Relaxed structures from a DFT study of Ir(hfac)(CO)2 adsorbed on Ir(111) precovered with 23.0 B per nm²

They can include metastable forms and reference structures, such as a clean host or a free molecule. Learned potentials proposed many of the starting structures, and made any amorphous part.

A slab (B37C7F6HIr151O4), relaxed in rev-vdW-DF2 with the first 100 atoms held:
206
Lattice="13.643 0 0 -6.8215 11.8152 0 0 0 30" pbc="T T F"
Ir 1.364 0.788 6
Ir 4.093 0.788 6
Ir 6.821 0.788 6
Ir 9.55 0.788 6
Ir 12.279 0.788 6
Ir 0 3.151 6
Ir 2.729 3.151 6
Ir 5.457 3.151 6
Ir 8.186 3.151 6
Ir 10.914 3.151 6
Ir -1.364 5.514 6
Ir 1.364 5.514 6
Ir 4.093 5.514 6
Ir 6.822 5.514 6
Ir 9.55 5.514 6
Ir -2.729 7.877 6
Ir 0 7.877 6
Ir 2.729 7.877 6
Ir 5.457 7.877 6
Ir 8.186 7.877 6
Ir -4.093 10.24 6
Ir -1.364 10.24 6
Ir 1.364 10.24 6
Ir 4.093 10.24 6
Ir 6.822 10.24 6
Ir 0 0 8.228
Ir 2.729 0 8.228
Ir 5.457 0 8.228
Ir 8.186 0 8.228
Ir 10.914 0 8.228
Ir -1.364 2.363 8.228
Ir 1.364 2.363 8.228
Ir 4.093 2.363 8.228
Ir 6.822 2.363 8.228
Ir 9.55 2.363 8.228
Ir -2.729 4.726 8.228
Ir 0 4.726 8.228
Ir 2.729 4.726 8.228
Ir 5.457 4.726 8.228
Ir 8.186 4.726 8.228
Ir -4.093 7.089 8.228
Ir -1.364 7.089 8.228
Ir 1.364 7.089 8.228
Ir 4.093 7.089 8.228
Ir 6.821 7.089 8.228
Ir -5.457 9.452 8.228
Ir -2.729 9.452 8.228
Ir 0 9.452 8.228
Ir 2.729 9.452 8.228
Ir 5.457 9.452 8.228
Ir 0 1.575 10.456
Ir 2.729 1.575 10.456
Ir 5.457 1.575 10.456
Ir 8.186 1.575 10.456
Ir 10.914 1.575 10.456
Ir -1.364 3.938 10.456
Ir 1.364 3.938 10.456
Ir 4.093 3.938 10.456
Ir 6.822 3.938 10.456
Ir 9.55 3.938 10.456
Ir -2.729 6.301 10.456
Ir 0 6.301 10.456
Ir 2.729 6.301 10.456
Ir 5.457 6.301 10.456
Ir 8.186 6.301 10.456
Ir -4.093 8.665 10.456
Ir -1.364 8.665 10.456
Ir 1.364 8.665 10.456
Ir 4.093 8.665 10.456
Ir 6.821 8.665 10.456
Ir -5.457 11.027 10.456
Ir -2.729 11.027 10.456
Ir 0 11.027 10.456
Ir 2.729 11.027 10.456
Ir 5.457 11.027 10.456
Ir 1.364 0.788 12.684
Ir 4.093 0.788 12.684
Ir 6.821 0.788 12.684
Ir 9.55 0.788 12.684
Ir 12.279 0.788 12.684
Ir 0 3.151 12.684
Ir 2.729 3.151 12.684
Ir 5.457 3.151 12.684
Ir 8.186 3.151 12.684
Ir 10.914 3.151 12.684
Ir -1.364 5.514 12.684
Ir 1.364 5.514 12.684
Ir 4.093 5.514 12.684
Ir 6.822 5.514 12.684
Ir 9.55 5.514 12.684
Ir -2.729 7.877 12.684
Ir 0 7.877 12.684
Ir 2.729 7.877 12.684
Ir 5.457 7.877 12.684
Ir 8.186 7.877 12.684
Ir -4.093 10.24 12.684
Ir -1.364 10.24 12.684
Ir 1.364 10.24 12.684
Ir 4.093 10.24 12.684
Ir 6.822 10.24 12.684
Ir 2.727 0.007 14.905
Ir 13.624 0.001 14.911
Ir 6.834 2.349 14.879
Ir 4.081 2.356 14.876
Ir 9.551 2.364 14.904
Ir 12.275 2.353 14.901
Ir 0.004 4.723 14.894
Ir 2.728 4.71 14.899
Ir 5.459 4.727 14.868
Ir 8.187 4.742 14.902
Ir 10.884 4.721 14.874
Ir -1.349 7.097 14.889
Ir 1.358 7.093 14.91
Ir 4.072 7.11 14.887
Ir 6.828 7.098 14.872
Ir 9.54 7.086 14.869
Ir 8.178 9.438 14.867
Ir -2.713 9.463 14.922
Ir 5.441 9.455 14.91
Ir -1.363 11.807 14.873
Ir 1.358 11.803 14.925
Ir 4.085 11.809 14.873
Ir 1.374 2.364 14.953
Ir -0.005 9.434 14.972
Ir 2.713 9.428 14.954
Ir 5.477 1.618 17.023
Ir -2.669 6.28 17.03
Ir 5.442 6.343 17.04
Ir -1.386 3.964 17.082
Ir 0.022 6.297 17.133
Ir 2.71 6.286 17.081
Ir -4.09 8.745 17.099
Ir -5.478 11.033 17.086
Ir 10.957 1.639 17.185
Ir 4.068 3.924 17.234
Ir 6.851 3.937 17.17
Ir 6.844 8.702 17.224
Ir 2.705 10.989 17.172
Ir 5.478 11.12 17.201
Ir 0.03 1.593 17.336
Ir 8.242 1.558 17.339
Ir 1.369 3.981 17.312
Ir 9.539 3.971 17.296
Ir 8.236 6.339 17.299
Ir -2.745 11.038 17.282
Ir 0 11.017 17.296
Ir 2.744 1.569 17.395
Ir -1.415 8.62 17.441
Ir 1.301 8.65 17.537
Ir 4.035 8.659 17.551
B 5.515 0.159 18.541
B 5.439 4.753 18.498
B -3.867 7.159 18.459
B 10.819 0.157 18.598
B -0.144 3.172 18.627
B 6.783 7.124 18.573
B 1.304 0.665 18.676
B 5.585 9.545 18.677
B 1.384 11.709 18.715
B 7.075 2.547 18.836
B 10.783 3.158 18.849
B 4.114 6.775 18.801
B -0.158 9.522 18.854
B 3.93 10.298 18.937
B 3.987 2.591 18.989
B 8.941 2.791 19.041
B 2.77 3.666 19.039
B -2.187 7.093 19
B -3.008 8.614 19.037
B -3.776 10.055 18.997
B 7.064 10.099 19.009
B 7.995 4.135 19.056
B 7.111 5.481 19.102
B 2.956 0.043 19.169
B 9.981 1.497 19.23
B 5.613 1.809 19.214
B 2.327 6.404 19.198
B -1.52 4.069 19.298
B -1.152 5.831 19.34
B 0.544 6.246 19.331
B 5.581 6.186 19.332
B 3.037 7.938 19.39
B -5.252 10.938 19.38
B 4.268 0.944 19.536
B 1.69 4.826 19.496
B 1.269 7.791 19.584
B 0.027 4.609 19.651
O -0.374 9.866 20.169
O 3.394 10.18 20.283
C 3.045 8.832 20.704
Ir 2 11.722 20.741
C 1.537 8.67 20.962
C 0.691 9.956 21.087
C 7.616 1.151 21.371
F 5.258 8.556 21.554
O 6.962 1.913 21.939
H 1.382 8.044 21.856
C 3.946 8.433 21.863
F 3.715 7.141 22.204
C -0.02 10.013 22.45
C 9.771 0.081 22.509
F -0.878 11.055 22.536
F -0.748 8.886 22.664
F 3.728 9.187 22.974
O 10.321 0.35 23.474
F 0.862 10.113 23.473

A slab (B37C7F6HIr151O4), relaxed in rev-vdW-DF2 with the first 100 atoms held:
206
Lattice="13.643 0 0 -6.8215 11.8152 0 0 0 30" pbc="T T F"
Ir 1.364 0.788 6
Ir 4.093 0.788 6
Ir 6.821 0.788 6
Ir 9.55 0.788 6
Ir 12.279 0.788 6
Ir 0 3.151 6
Ir 2.729 3.151 6
Ir 5.457 3.151 6
Ir 8.186 3.151 6
Ir 10.914 3.151 6
Ir -1.364 5.514 6
Ir 1.364 5.514 6
Ir 4.093 5.514 6
Ir 6.822 5.514 6
Ir 9.55 5.514 6
Ir -2.729 7.877 6
Ir 0 7.877 6
Ir 2.729 7.877 6
Ir 5.457 7.877 6
Ir 8.186 7.877 6
Ir -4.093 10.24 6
Ir -1.364 10.24 6
Ir 1.364 10.24 6
Ir 4.093 10.24 6
Ir 6.822 10.24 6
Ir 0 0 8.228
Ir 2.729 0 8.228
Ir 5.457 0 8.228
Ir 8.186 0 8.228
Ir 10.914 0 8.228
Ir -1.364 2.363 8.228
Ir 1.364 2.363 8.228
Ir 4.093 2.363 8.228
Ir 6.822 2.363 8.228
Ir 9.55 2.363 8.228
Ir -2.729 4.726 8.228
Ir 0 4.726 8.228
Ir 2.729 4.726 8.228
Ir 5.457 4.726 8.228
Ir 8.186 4.726 8.228
Ir -4.093 7.089 8.228
Ir -1.364 7.089 8.228
Ir 1.364 7.089 8.228
Ir 4.093 7.089 8.228
Ir 6.821 7.089 8.228
Ir -5.457 9.452 8.228
Ir -2.729 9.452 8.228
Ir 0 9.452 8.228
Ir 2.729 9.452 8.228
Ir 5.457 9.452 8.228
Ir 0 1.575 10.456
Ir 2.729 1.575 10.456
Ir 5.457 1.575 10.456
Ir 8.186 1.575 10.456
Ir 10.914 1.575 10.456
Ir -1.364 3.938 10.456
Ir 1.364 3.938 10.456
Ir 4.093 3.938 10.456
Ir 6.822 3.938 10.456
Ir 9.55 3.938 10.456
Ir -2.729 6.301 10.456
Ir 0 6.301 10.456
Ir 2.729 6.301 10.456
Ir 5.457 6.301 10.456
Ir 8.186 6.301 10.456
Ir -4.093 8.665 10.456
Ir -1.364 8.665 10.456
Ir 1.364 8.665 10.456
Ir 4.093 8.665 10.456
Ir 6.821 8.665 10.456
Ir -5.457 11.027 10.456
Ir -2.729 11.027 10.456
Ir 0 11.027 10.456
Ir 2.729 11.027 10.456
Ir 5.457 11.027 10.456
Ir 1.364 0.788 12.684
Ir 4.093 0.788 12.684
Ir 6.821 0.788 12.684
Ir 9.55 0.788 12.684
Ir 12.279 0.788 12.684
Ir 0 3.151 12.684
Ir 2.729 3.151 12.684
Ir 5.457 3.151 12.684
Ir 8.186 3.151 12.684
Ir 10.914 3.151 12.684
Ir -1.364 5.514 12.684
Ir 1.364 5.514 12.684
Ir 4.093 5.514 12.684
Ir 6.822 5.514 12.684
Ir 9.55 5.514 12.684
Ir -2.729 7.877 12.684
Ir 0 7.877 12.684
Ir 2.729 7.877 12.684
Ir 5.457 7.877 12.684
Ir 8.186 7.877 12.684
Ir -4.093 10.24 12.684
Ir -1.364 10.24 12.684
Ir 1.364 10.24 12.684
Ir 4.093 10.24 12.684
Ir 6.822 10.24 12.684
Ir -0.001 0.005 14.874
Ir 2.727 0 14.887
Ir 10.914 0.014 14.878
Ir -1.351 2.366 14.862
Ir 4.108 2.357 14.899
Ir 6.835 2.361 14.896
Ir 9.557 2.362 14.911
Ir 0.006 4.733 14.873
Ir 2.74 4.717 14.919
Ir 5.462 4.726 14.887
Ir 8.185 4.732 14.93
Ir 10.872 4.724 14.881
Ir -1.363 7.093 14.915
Ir 1.362 7.093 14.912
Ir 4.082 7.1 14.891
Ir 6.835 7.087 14.866
Ir 9.537 7.087 14.881
Ir -0.009 9.437 14.887
Ir 2.734 9.45 14.906
Ir 8.177 9.422 14.873
Ir -2.715 9.454 14.934
Ir 5.454 9.459 14.945
Ir -1.365 11.804 14.913
Ir 1.358 11.814 14.938
Ir 1.377 2.375 14.953
Ir -1.395 3.95 17.027
Ir 5.447 6.382 17.039
Ir -5.481 11.031 17.027
Ir 5.451 1.536 17.079
Ir 10.96 1.615 17.131
Ir -2.679 6.276 17.062
Ir -4.088 8.749 17.111
Ir 1.314 8.672 17.092
Ir 5.44 11.128 17.137
Ir 0.002 6.311 17.204
Ir 2.741 6.315 17.197
Ir -0.062 10.937 17.193
Ir 8.243 1.532 17.343
Ir 0.02 1.592 17.288
Ir 2.731 1.556 17.283
Ir 4.052 3.91 17.274
Ir 1.366 3.971 17.344
Ir 6.825 3.954 17.251
Ir 8.215 6.343 17.321
Ir 6.832 8.75 17.278
Ir 2.704 10.993 17.254
Ir 9.531 3.942 17.377
Ir 4.139 8.722 17.387
Ir -2.71 11.041 17.391
Ir -1.414 8.645 17.535
B 5.383 4.836 18.518
B -3.889 7.157 18.479
B 1.297 0.66 18.616
B 6.777 2.333 18.591
B -0.166 3.12 18.631
B 6.791 7.179 18.617
B 1.192 11.682 18.612
B 10.908 3.14 18.815
B 3.971 11.687 18.845
B 4.053 7.1 18.909
B 3.695 2.565 19.019
B 0.131 4.817 19.022
B -2.215 7.112 19.032
B 0.013 9.445 19.002
B -3.869 10.047 19.035
B 6.841 10.146 18.998
B 2.936 0.112 19.097
B 10.248 1.469 19.128
B 2.834 3.923 19.147
B 8.056 4.121 19.108
B 7.063 5.452 19.104
B 1.038 8.05 19.121
B -3.06 8.622 19.07
B 3.507 9.968 19.075
B 5.194 10.31 19.051
B 5.293 1.645 19.188
B 9.01 2.671 19.185
B 1.896 5.231 19.243
B 2.817 8.478 19.157
B -1.412 4.11 19.305
B 5.509 6.309 19.311
B 2.313 6.883 19.277
B -5.33 10.923 19.296
B -2.034 11.724 19.336
B -1.139 5.891 19.439
B 0.564 6.415 19.444
O 0.916 11.646 20.014
B 3.932 1.225 20.075
C 0.013 10.471 20.343
Ir 7.052 1.817 20.734
C -1.349 11.082 20.668
H -1.993 10.297 21.105
O 4.199 1.155 21.459
C 6.291 3.335 21.468
F 1.789 9.167 21.452
C 0.61 9.802 21.607
C 5.433 0.535 21.651
O 5.786 4.224 21.989
C 8.426 1.661 22.118
F -0.273 8.884 22.066
F 0.84 10.708 22.588
O 9.298 1.648 22.854
C 5.467 0.371 23.225
F -1.636 10.909 23.572
F 6.638 0.72 23.814
F 4.538 1.154 23.808

A slab (B37Ir150), relaxed in rev-vdW-DF2 with the first 100 atoms held:
187
Lattice="13.643 0 0 -6.8215 11.8152 0 0 0 30" pbc="T T F"
Ir 1.364 0.788 6
Ir 4.093 0.788 6
Ir 6.821 0.788 6
Ir 9.55 0.788 6
Ir 12.279 0.788 6
Ir 0 3.151 6
Ir 2.729 3.151 6
Ir 5.457 3.151 6
Ir 8.186 3.151 6
Ir 10.914 3.151 6
Ir -1.364 5.514 6
Ir 1.364 5.514 6
Ir 4.093 5.514 6
Ir 6.822 5.514 6
Ir 9.55 5.514 6
Ir -2.729 7.877 6
Ir 0 7.877 6
Ir 2.729 7.877 6
Ir 5.457 7.877 6
Ir 8.186 7.877 6
Ir -4.093 10.24 6
Ir -1.364 10.24 6
Ir 1.364 10.24 6
Ir 4.093 10.24 6
Ir 6.822 10.24 6
Ir 0 0 8.228
Ir 2.729 0 8.228
Ir 5.457 0 8.228
Ir 8.186 0 8.228
Ir 10.914 0 8.228
Ir -1.364 2.363 8.228
Ir 1.364 2.363 8.228
Ir 4.093 2.363 8.228
Ir 6.822 2.363 8.228
Ir 9.55 2.363 8.228
Ir -2.729 4.726 8.228
Ir 0 4.726 8.228
Ir 2.729 4.726 8.228
Ir 5.457 4.726 8.228
Ir 8.186 4.726 8.228
Ir -4.093 7.089 8.228
Ir -1.364 7.089 8.228
Ir 1.364 7.089 8.228
Ir 4.093 7.089 8.228
Ir 6.821 7.089 8.228
Ir -5.457 9.452 8.228
Ir -2.729 9.452 8.228
Ir 0 9.452 8.228
Ir 2.729 9.452 8.228
Ir 5.457 9.452 8.228
Ir 0 1.575 10.456
Ir 2.729 1.575 10.456
Ir 5.457 1.575 10.456
Ir 8.186 1.575 10.456
Ir 10.914 1.575 10.456
Ir -1.364 3.938 10.456
Ir 1.364 3.938 10.456
Ir 4.093 3.938 10.456
Ir 6.822 3.938 10.456
Ir 9.55 3.938 10.456
Ir -2.729 6.301 10.456
Ir 0 6.301 10.456
Ir 2.729 6.301 10.456
Ir 5.457 6.301 10.456
Ir 8.186 6.301 10.456
Ir -4.093 8.665 10.456
Ir -1.364 8.665 10.456
Ir 1.364 8.665 10.456
Ir 4.093 8.665 10.456
Ir 6.821 8.665 10.456
Ir -5.457 11.027 10.456
Ir -2.729 11.027 10.456
Ir 0 11.027 10.456
Ir 2.729 11.027 10.456
Ir 5.457 11.027 10.456
Ir 1.364 0.788 12.684
Ir 4.093 0.788 12.684
Ir 6.821 0.788 12.684
Ir 9.55 0.788 12.684
Ir 12.279 0.788 12.684
Ir 0 3.151 12.684
Ir 2.729 3.151 12.684
Ir 5.457 3.151 12.684
Ir 8.186 3.151 12.684
Ir 10.914 3.151 12.684
Ir -1.364 5.514 12.684
Ir 1.364 5.514 12.684
Ir 4.093 5.514 12.684
Ir 6.822 5.514 12.684
Ir 9.55 5.514 12.684
Ir -2.729 7.877 12.684
Ir 0 7.877 12.684
Ir 2.729 7.877 12.684
Ir 5.457 7.877 12.684
Ir 8.186 7.877 12.684
Ir -4.093 10.24 12.684
Ir -1.364 10.24 12.684
Ir 1.364 10.24 12.684
Ir 4.093 10.24 12.684
Ir 6.822 10.24 12.684
Ir 0.004 0.01 14.88
Ir 2.731 0.008 14.906
Ir 8.168 0.009 14.926
Ir 10.913 0.013 14.869
Ir -1.359 2.356 14.885
Ir 4.088 2.358 14.893
Ir 6.822 2.352 14.894
Ir 9.551 2.362 14.925
Ir 0.003 4.718 14.888
Ir 2.726 4.715 14.922
Ir 5.457 4.728 14.883
Ir 8.183 4.736 14.915
Ir 10.878 4.71 14.87
Ir -1.368 7.093 14.899
Ir 1.355 7.078 14.88
Ir 4.083 7.109 14.891
Ir 6.83 7.098 14.88
Ir 9.534 7.08 14.876
Ir 8.18 9.43 14.874
Ir -2.717 9.465 14.919
Ir -0.019 9.461 14.942
Ir 2.719 9.46 14.897
Ir 5.447 9.458 14.929
Ir -1.365 11.807 14.883
Ir 1.377 2.368 14.965
Ir -2.683 6.241 17.04
Ir 5.489 1.583 17.055
Ir -1.383 3.932 17.06
Ir 0.012 6.271 17.122
Ir 2.727 6.279 17.145
Ir 5.439 6.345 17.06
Ir 1.349 8.606 17.097
Ir -4.088 8.739 17.105
Ir -5.484 11.023 17.071
Ir 2.771 11.031 17.1
Ir 5.459 11.105 17.145
Ir 10.963 1.573 17.186
Ir 6.837 3.915 17.203
Ir 0.014 1.564 17.322
Ir 4.061 3.913 17.268
Ir 9.54 3.939 17.306
Ir 8.223 6.324 17.315
Ir 6.84 8.706 17.301
Ir -2.727 11.027 17.282
Ir 8.245 1.535 17.363
Ir 2.75 1.554 17.369
Ir 1.37 3.974 17.378
Ir -1.415 8.576 17.393
Ir 4.114 8.712 17.472
Ir 0.024 10.918 17.478
B 5.422 4.764 18.517
B -3.881 7.152 18.457
B 5.499 0.138 18.612
B -0.179 3.124 18.625
B 6.783 7.117 18.601
B 1.317 0.654 18.657
B 0.087 9.146 18.722
B 1.463 11.583 18.744
B 2.699 7.975 18.785
B 5.545 9.728 18.769
B 4.071 10.535 18.829
B 7.106 2.534 18.904
B 10.771 3.028 18.873
B 4.071 6.944 18.891
B 3.929 2.588 19.024
B -2.212 7.063 19.004
B -2.989 8.598 19.034
B -3.748 10.05 18.991
B 7.121 10.093 18.988
B 2.991 0.06 19.14
B 9.984 1.442 19.108
B 8.928 2.789 19.063
B 2.744 3.7 19.101
B 7.992 4.16 19.055
B 7.054 5.482 19.15
B 5.624 1.817 19.253
B -1.556 4.021 19.293
B -1.217 5.767 19.346
B 0.452 6.246 19.305
B 5.51 6.228 19.338
B 2.228 6.479 19.311
B 1.069 7.888 19.251
B -5.21 10.946 19.378
B 2.962 11.604 19.401
B 4.278 0.975 19.589
B 0.014 4.574 19.617
B 1.675 4.89 19.556
